Crystal & Symmetry & System & Method & Remark & Result & experiment \\
\hline
Cr8Ir & I4/mmm & -3% uniaxial strain along [001] & GGA-PBEsol & - & DOS near E$_{F}$ (about ±0.2 eV) 1.032 states/eV per atom; strain energy 14.70 meV per atom; uniaxial stress (+ tensile, − compressive) -13.72 GPa & - \\
Al$_{6}$SbAs$_{5}$ & R3 & - & HSE & - & K$_{0}$ 72 GPa & - \\
Mo$_{3}$Rh$_{2}$Cu$_{3}$ & R32 & - & MACE-MPA-0 (machine-learned potential) & - & cell volume per atom 14.3 Å3/atom & - \\
Hf$_{2}$Mo$_{3}$ & R-3m & - & HSE & - & computed E$_{gap}$ 0.00 eV & - \\
Rb$_{2}$CdSnTe$_{4}$ & I-42m & - & PET-OMAD-S+D3(BJ) (machine-learned potential) & without LO-TO splitting & ω$_{max}$(Γ) 192 cm-1 & - \\
TiTe & P-6m2 & - & OFR2 & - & formation energy per atom -0.70 eV atom⁻¹ & - \\
K$_{3}$Tl$_{2}$Br$_{5}$ & I4/mmm & - & HSE & doubtful: it includes the strain energy of another functional's geometry & formation energy per atom -1.55 eV atom⁻¹ & - \\
Ti3MoCN & Amm2 & - & GGA-PBEsol & - & cell volume per atom 12.3 Å3/atom & - \\
Pd$_{2}$BiTe & P-6m2 & - & BLYP & - & formation energy per atom -0.28 eV atom⁻¹ & - \\
Zr$_{3}$TiO$_{8}$ & P-43m & - & LAK & doubtful & conduction-band effective mass 3.00 m0 & - \\
MgHfPb$_{2}$O$_{6}$ & F-43m & - & r²SCAN & - & conduction-band effective mass 0.41 m0 & - \\
Fe$_{2}$NiSn$_{3}$ & Cmmm & - & r²SCAN & - & magnetic moment 0.80 Bohr magnetons per atom & - \\
Li$_{2}$CN$_{2}$ & I4/mmm & - & HSE06@PBE & - & computed smallest direct gap 4.830 eV & - \\
Ti$_{3}$Te$_{4}$ & R-3 & (0001)-plane biaxial strain: -2% & PET-OMat-S (machine-learned potential) & - & cell volume per atom 28.2 Å3/atom & - \\
PbCd4Se5 & R3m & - & GGA-PBEsol & - & cell volume per atom 30.1 Å3/atom & - \\
TaMo$_{2}$B$_{2}$ & P4/mbm & (001)-plane biaxial strain: +2.4% & MVS & - & DOS near E$_{F}$ (about ±0.2 eV) 0.540 states/eV per atom & - \\
CF$_{5}$NS$_{2}$ & P-1 & - & CAM-B3LYP & - & computed E$_{gap}$ 7.77 eV & - \\
MoRuIrO6 & P-3m1 & at 4 GPa & r²SCAN & - & lattice parameter a 3.474 angstrom; unit-cell edge length c 16.57 angstrom; mass density 9.306 g cm⁻³; mean nearest-neighbour (NN) spacing 2.078 angstrom; smallest first-neighbour distance of ruthenium 2.057 angstrom; first-shell Ru bond distance (max.) 2.119 angstrom & - \\
ScTiCu & P4/nmm & - & PET-OMat-S (machine-learned potential) & - & lowest Γ-point phonon frequency excluding acoustic modes (imaginary reported as negative) 99.20 cm-1 & - \\
MgPtAu6 & I4/mmm & - & MACE-MPA-0 (machine-learned potential) & - & cell volume per atom 17.6 Å3/atom & - \\
Y$_{2}$AuMg & Fm-3m & - & r²SCAN & - & DOS near E$_{F}$ (about ±0.2 eV) 0.696 states/eV per atom; Fermi velocity averaged over the Fermi surface 4.150 10⁵ m/s; G$_{Hill}$ 28.83 GPa; Young's modulus E in the Hill approximation 75.50 GPa; elastic modulus C$_{11}$ 91.98 GPa; elastic modulus C$_{12}$ 53.08 GPa & - \\
Fr3KBr4 & Cmmm & +3% uniaxial strain along [010], other dimensions held & DD-r²SCANH & - & computed smallest direct gap 6.711 eV & - \\
NiMo$_{5}$ & Cmmm & - & GGA-PBEsol & - & lowest Γ-point phonon frequency excluding acoustic modes (imaginary reported as negative) 84.70 cm-1 & - \\
SnPd & Pnma & - & PBEsol+SOC & - & DOS near E$_{F}$ (about ±0.2 eV) 0.237 states/eV per atom & - \\
MgTaOs$_{2}$ & P4/mmm & - & SevenNet-0 (machine-learned potential) & doubtful: it relaxed to a cell whose proportions differ from the given one's by over 8% & elastic modulus C$_{44}$ 61.87 GPa; ν$_{H}$ 0.368; longitudinal wave velocity of the polycrystalline aggregate 4.071 km s⁻¹; transverse sound velocity v$_{t}$ of the polycrystalline aggregate 1.860 km s⁻¹; Debye temperature from elastic constants 245.0 K & - \\
IrRh$_{6}$In & P4/mmm & uniaxially strained by -1.5% along [001] & GGA-PBEsol & - & power reflection coefficient at 589 nm 77.01 %; refractive index at a wavelength of 589 nm 2.411; imaginary part of the refractive index at 589 nm 5.506; refractive index at a wavelength of 193 nm 1.002; imaginary part of the refractive index at 193 nm 1.883 & - \\
CaZrNb$_{2}$O$_{8}$ & I-4m2 & - & DD-r²SCANH & - & lowest photon energy hν with α ≥ 10 μm⁻¹ 6.611 eV; power reflection coefficient at 589 nm 10.63 %; refractive index at a wavelength of 589 nm 1.968; imaginary part of the refractive index at 589 nm 0.000; refractive index at a wavelength of 193 nm 2.608; imaginary part of the refractive index at 193 nm 0.078 & - \\
MgHfN$_{2}$ & P3m1 & (11-20)-plane biaxial strain: -0.5% & r²SCANh & - & computed smallest direct gap 4.413 eV & - \\
Zr$_{2}$Ag$_{2}$In$_{3}$Sn & Fmmm & - & WC & - & DOS near E$_{F}$ (about ±0.2 eV) 0.374 states/eV per atom & - \\
Al$_{2}$SbP & I-42d & under 2 GPa & TASK & - & 50th-percentile optical transition energy 5.507 eV & - \\
Ag2Se & Cmcm & - & DFT-LDA & - & computed smallest direct gap 0.363 eV & Ag2Se (β, orthorhombic, P212121): band gap = 0.15 eV (bulk) \\
Zr$_{2}$PbB & R-3m & - & MACE-MPA-0 (machine-learned potential) & - & cell volume per atom 20.1 Å3/atom & - \\